Task: estimate the HSE result for a pair made of a Ga vacancy defect and N-site F (VGa–FN) in wurtzite GaN (charge +1, spin 1, about Cs symmetry, nucleus: Ga with 4 N at 1.92 to 1.95 Å, 1.92 Å from the atom with the most spin, mean of 2 alike) (remark: the ground state is unsure; the isotropic part lacks core polarization).
Answer: isotropic hf interaction constant a of ⁶⁹Ga -52.2 MHz and axial hyperfine coupling constant b of ⁶⁹Ga (with A∥ = a + 2b) -0.45 MHz